Computed values

an As vacancy with added F near the interface of Al2O3 on cation-terminated In0.5Ga0.5As(001) (2.0 Å into the In0.5Ga0.5As from interface 1, the upper cation-terminated (001) face of In0.5Ga0.5As against Al2O3) was studied in HSE06 (remark: one site in one model; one charge is only metastable; its depth differs with its charge; this method missed its lab check), where its transition level above valence band of In0.5Ga0.5As (+1/0) equals -0.02 eV.